Calculated properties

Task: estimate the LAK on r2SCAN geometries result for an O atom (bonded to 2 In and 1 Ga; 3.79 Å from the defect) at an O vacancy (charge +2; the missing O was bonded to 2 In and 1 Zn; nearest metals In at 2.0 Å, In at 2.1 Å, Zn at 2.8 Å, Zn at 3.5 Å and Ga at 3.6 Å) in amorphous InGaZnO4 (remark: such values missed their lab check; a learned potential made the glass; includes a lasting rearrangement of the glass).
Answer: ¹⁷O quadrupole coupling constant (C_Q) 3.98 MHz